compound  symmetry  system  method  remark  specific surface energy [J/m2]
(10-10) ZnMg2O3 surface  P-3m1  film thickness 10.3 Å  WC  doubtful: it includes the strain energy of another functional's geometry  2.8